Simulation summary

rev-vdW-DF2 predicts that an ordered monolayer of the phosphonic acid C6H6F9O3P (R-PO(OH)2 → RPO3H* + H*, R = 1H,1H,2H,2H-perfluorohexyl, H* on a surface anion) on unpassivated (110) face of rutile-structured TiO₂ (remark: this kind of calculation missed its lab check; sensitive to the slab's thickness; at one density or more, protons moved, so the layer isn't quite the equation's product) has a packing density with the lowest energy per molecule (out of 2.09, 2.61 and 3.49) of 2.09 molecules/nm².

rev-vdW-DF2 gives an ordered monolayer of the phosphonic acid C6H6F9O3P (R-PO(OH)2 → RPO3H* + ½ H2, R = 1H,1H,2H,2H-perfluorohexyl) on pristine (111) facet of Ir (remark: this kind of calculation missed its lab check) a packing density with the lowest energy per molecule (out of 2.24, 2.62 and 3.14) of 3.14 molecules/nm².

BEEF-vdW on rev-vdW-DF2 geometries predicts that an ordered monolayer of the carboxylic acid C7HF5O2 (R-COOH → RCOO* + H*, R = pentafluorophenyl, H* on a surface anion) on adsorbate-free wurtzite-structure ZnO(10-10) (remark: this kind of calculation missed its lab check) has a packing density with the lowest energy per molecule (out of 2.39, 2.98 and 3.98) of 2.98 molecules/nm².